At the r2SCAN + SOC level, RbPaAs2O6 (R-3) shows a valence-band spin-splitting energy of 0.00 meV, a spin-splitting coefficient αVB of 0.00 eV Å, a CB spin splitting of 0.00 meV and a conduction band spin splitting parameter αc of 0.00 eV Å.
According to r2SCAN + SOC, Ba4PtRe2O12 (C2/m) has a valence-band spin-splitting energy of 0.00 meV, a spin-splitting coefficient αVB of 0.00 eV Å, a CB spin splitting of 0.00 meV and a conduction band spin splitting parameter αc of 0.00 eV Å.
At the r2SCAN + SOC level, C8H6F3N5O2 (P-1) shows a valence-band spin-splitting energy of 0.00 meV, a spin-splitting coefficient αVB of 0.00 eV Å, a CB spin splitting of 0.00 meV and a conduction band spin splitting parameter αc of 0.00 eV Å.
At the r2SCAN + SOC level, C16H13N3O2 (P-1) shows a valence-band spin-splitting energy of 0.00 meV, a spin-splitting coefficient αVB of 0.00 eV Å, a CB spin splitting of 0.00 meV and a conduction band spin splitting parameter αc of 0.00 eV Å.
According to r2SCAN + SOC, CsScGeSe3 (P21/m) has a valence-band spin-splitting energy of 0.00 meV, a spin-splitting coefficient αVB of 0.00 eV Å, a CB spin splitting of 0.00 meV and a conduction band spin splitting parameter αc of 0.00 eV Å.
According to r2SCAN + SOC, HgO2 (Pbca) has a valence-band spin-splitting energy of 0.00 meV, a spin-splitting coefficient αVB of 0.00 eV Å, a CB spin splitting of 0.00 meV and a conduction band spin splitting parameter αc of 0.00 eV Å.
At the r2SCAN + SOC level, Lu2Ge2O7 (C2/m) shows a valence-band spin-splitting energy of 0.00 meV, a spin-splitting coefficient αVB of 0.00 eV Å, a CB spin splitting of 0.00 meV and a conduction band spin splitting parameter αc of 0.00 eV Å.
At the r2SCAN + SOC level, Hf2ON2 (C2/c) shows a valence-band spin-splitting energy of 0.00 meV, a spin-splitting coefficient αVB of 0.00 eV Å, a CB spin splitting of 0.00 meV and a conduction band spin splitting parameter αc of 0.00 eV Å.
At the r2SCAN + SOC level, freieslebenite AgPbSbS3 shows a valence-band spin-splitting energy of 0.00 meV, a spin-splitting coefficient αVB of 0.00 eV Å, a CB spin splitting of 0.00 meV and a conduction band spin splitting parameter αc of 0.00 eV Å.
According to r2SCAN + SOC, C11H14O4 (P21) has a valence-band spin-splitting energy of 0.00 meV and a CB spin splitting of 0.00 meV.
According to r2SCAN + SOC, BaCeGeO5 (C2/c) has a valence-band spin-splitting energy of 0.00 meV, a spin-splitting coefficient αVB of 0.00 eV Å, a CB spin splitting of 0.00 meV and a conduction band spin splitting parameter αc of 0.00 eV Å.
According to r2SCAN + SOC, BaRh4S8 (C2/m) has a valence-band spin-splitting energy of 0.00 meV, a spin-splitting coefficient αVB of 0.00 eV Å, a CB spin splitting of 0.00 meV and a conduction band spin splitting parameter αc of 0.00 eV Å.
According to r2SCAN + SOC, LiZn(CO3)(OH) (Pmn21) has a valence-band spin-splitting energy of 0.00 meV and a CB spin splitting of 0.00 meV.
According to r2SCAN + SOC, Na3PaS4 (P2/c) has a valence-band spin-splitting energy of 0.00 meV, a spin-splitting coefficient αVB of 0.00 eV Å, a CB spin splitting of 0.00 meV and a conduction band spin splitting parameter αc of 0.00 eV Å.
According to r2SCAN + SOC, C6H4BrNO3 (P21/c) has a valence-band spin-splitting energy of 0.00 meV, a spin-splitting coefficient αVB of 0.00 eV Å, a CB spin splitting of 0.00 meV and a conduction band spin splitting parameter αc of 0.00 eV Å.
According to r2SCAN + SOC, CO2 (P42/mnm) has a valence-band spin-splitting energy of 0.00 meV, a spin-splitting coefficient αVB of 0.00 eV Å, a CB spin splitting of 0.00 meV and a conduction band spin splitting parameter αc of 0.00 eV Å.
According to r2SCAN + SOC, Cs3CaHg2F9 (P-3m1) has a valence-band spin-splitting energy of 0.00 meV, a spin-splitting coefficient αVB of 0.00 eV Å, a CB spin splitting of 0.00 meV and a conduction band spin splitting parameter αc of 0.00 eV Å.
According to r2SCAN + SOC, Fr2TlAlCl6 (Fm-3m) has a valence-band spin-splitting energy of 0.00 meV, a spin-splitting coefficient αVB of 0.00 eV Å, a CB spin splitting of 0.00 meV and a conduction band spin splitting parameter αc of 0.00 eV Å.
According to r2SCAN + SOC, C4H8Cl2O2Sn (P21/c) has a valence-band spin-splitting energy of 0.00 meV, a spin-splitting coefficient αVB of 0.00 eV Å, a CB spin splitting of 0.00 meV and a conduction band spin splitting parameter αc of 0.00 eV Å.
At the r2SCAN + SOC level, Mg(NH3)2Cl2 (C2/m) shows a valence-band spin-splitting energy of 0.00 meV, a spin-splitting coefficient αVB of 0.00 eV Å, a CB spin splitting of 0.00 meV and a conduction band spin splitting parameter αc of 0.00 eV Å.
According to r2SCAN + SOC, Zn2NBr (Pnma) has a valence-band spin-splitting energy of 0.00 meV, a spin-splitting coefficient αVB of 0.00 eV Å, a CB spin splitting of 0.00 meV and a conduction band spin splitting parameter αc of 0.00 eV Å.
According to r2SCAN + SOC, TiGeO4 (Cmmm) has a valence-band spin-splitting energy of 0.00 meV, a spin-splitting coefficient αVB of 0.00 eV Å, a CB spin splitting of 0.00 meV and a conduction band spin splitting parameter αc of 0.00 eV Å.
According to r2SCAN + SOC, RbGaO2 (I-42d) has a valence-band spin-splitting energy of 3 meV and a CB spin splitting of 0.00 meV.
According to r2SCAN + SOC, MgTeO3·6H2O (R3) has a valence-band spin-splitting energy of 4 meV and a CB spin splitting of 250 meV.